Simulation summary

CsPdP2O7 (space group C2, no. 5) by DFT (r2SCAN) => principal component of the electric field gradient at the cesium site -4.27 ×10²¹ V/m², asymmetry parameter η of the Cs EFG tensor 0.38, magnitude of CQ(Cs) 0.354 MHz, highest pure quadrupole resonance frequency of cesium 0.075 MHz, principal component of the electric field gradient at the phosphorus site 5.26 ×10²¹ V/m², asymmetry parameter η of the P EFG tensor 0.45